crystal; symmetry; case; method; result
ZrSi5N8; I-4; -; PBEsol; static relative permittivity 16.4
Ag₃FS₃Te; R3m; -; r2SCAN; "directionally averaged hole effective mass (harmonic mean) 0.737 m_e; Hill-averaged shear modulus GH 4.45 GPa; aggregate Young's modulus Y (VRH) 12.88 GPa; C11 58.90 GPa; C12 33.87 GPa"
MgZrF6; P4/mmm; +1.6% biaxial strain in the (001) plane; r2SCAN; "strain energy Es 6.451 meV/atom; average in-plane stress (σxx + σyy)/2 (tensile > 0) 3.724 GPa"
CoHg₄Y₅; P4/mmm; at p = 0.5 GPa; HSE03; computed E_gap 0.00 eV